First-principles data

RhCo3C (Pm-3m); r2SCAN; DOS within ~0.2 eV of E_F: 0.821 states/eV per atom; DOS spin polarization near E_F: -68.99 %; maximum site-projected spin moment: 1.832 Bohr magnetons
tetragonal Sr2ZrPd3Sb4 (P-4m2); r2SCAN; DOS within ~0.2 eV of E_F: 0.398 states/eV per atom